Calculated properties

CdZn₇Te₈ (cadmium zinc telluride) (space group No. 156), Al_Zn defect (site 5 of 7), 1 out of 21 by DFT (LDA) (remark: doubtful: it includes the strain energy of another functional's geometry) => substitutional energy 1.13 eV
MgScSe₂ (magnesium scandium selenide) (space group No. 160), P_Se defect (site 1 of 2), 1 out of 14 by BEEF-vdW (remark: doubtful: it includes the strain energy of another functional's geometry) => substitutional energy 0.46 eV
CdHg₂Zn₃S₆ (cadmium mercury zinc sulfide) (space group No. 156), Ga_Zn defect (site 1 of 3), 1 out of 12 by DFT-PBEsol => substitutional energy 0.85 eV
W₂SeTe₃, vanadium dopant on a W site (next to 2 Se and 4 Te) in a sheet, 1 out of 12 by PET-MAD-S 1.6 (machine-learned potential) => substitutional energy -1.07 eV
Cd₃STe₂ (space group No. 1), Cl_Te defect (site 2 of 4), 1 out of 8 by MACE-MPA-0+D3(BJ) (machine-learned potential) => substitutional energy -0.92 eV
BaPdAgSb₂ (barium palladium silver antimonide) (space group No. 67), Sn_Sb defect (4-fold site), 1 out of 12 by DFT-HSE06 => substitutional energy 0.15 eV
delafossite LaCuO2 (space group R-3m), Rh substituting for Cu, 1 in 8 by BLYP (remark: doubtful: it includes the strain energy of another functional's geometry) => substitutional energy 1.65 eV
HfSn₂PtS₈ (hafnium tin platinum sulfide) (space group No. 156), Br_S defect (site 6 of 8), 1 out of 24 by DFT (LDA) (remark: doubtful) => substitutional energy -0.05 eV
Co₂CuSi₂ (cobalt copper silicide) (space group No. 127), Au_Co defect, 1 out of 12 by MACE-MPA-0 (machine-learned potential) => substitutional energy 2.29 eV
Ni-Au-Sn compound Ni₂AuSn₄ (space group No. 166), Zn_Ni defect, 1 out of 8 by SevenNet-0 (machine-learned potential) => substitutional energy 0.76 eV
Cd₆S₄SeTe (space group No. 1), Al_Cd defect (next to 2 S, 1 Se and 1 Te), 1 out of 12 by mBEEF (remark: doubtful: it includes the strain energy of another functional's geometry) => substitutional energy 0.41 eV
pyrite-type IrO₂, F_O defect, 1 out of 16 by DFT-r2SCAN => substitutional energy -0.09 eV
BaSbGaS₄ (space group No. 11), Cd_Ga defect, 1 out of 4 by DFT-HSE06 (remark: doubtful: it includes the strain energy of another functional's geometry) => substitutional energy 2.66 eV
Mg2Pt3Ga2 (space group R-3m), In substituting for Ga, 1 in 14 by PET-OMat-S (machine-learned potential) => substitutional energy 0.56 eV
MgGeP2 (space group I-42d), Ag substituting for Mg, 1 in 10 by r2SCAN+D3(BJ) => substitutional energy 2.27 eV
TlTe (space group C2/c), Cd substituting for Tl, 1 in 16 by DFT-r2SCAN => substitutional energy -0.14 eV
NbW₂C₃ (niobium tungsten carbide) (space group No. 187), B_C defect (next to 6 W), 1 out of 12 by optB88-vdW (remark: doubtful: it includes the strain energy of another functional's geometry) => substitutional energy 0.89 eV
Pt2NiAl3 (space group P-4m2), Zn substituting for Pt, 1 in 8 by DFT-r2SCAN => substitutional energy 2.34 eV
Y₂PTe (space group No. 194), Ta_Y defect, 1 out of 16 by DFT-PBEsol => substitutional energy 2.99 eV
FrMnCl₃ (francium manganese chloride) (space group No. 194), Bi_Mn defect, 1 out of 6 by BEEF-vdW (remark: doubtful: it includes the strain energy of another functional's geometry) => substitutional energy 2.32 eV
Th-Pb compound Th₅Pb₄ (space group No. 193), Sb_Pb defect (9-fold site), 1 out of 16 by r2SCAN+SOC (remark: doubtful: it includes the strain energy of another functional's geometry) => substitutional energy -1.07 eV
TaAu5 (space group Amm2), Hf substituting for Ta, 1 in 6 by r2SCAN+SOC (remark: doubtful: it includes the strain energy of another functional's geometry) => substitutional energy -1.36 eV
C15 NbCr₂, Sc_Nb defect, 1 out of 8 by rev-vdW-DF2 (remark: doubtful: it includes the strain energy of another functional's geometry) => substitutional energy 0.00 eV
Sc4RuZnGa2 (space group R-3m), Au substituting for Ru, 1 in 4 by MS1 (remark: doubtful: it includes the strain energy of another functional's geometry) => substitutional energy -0.72 eV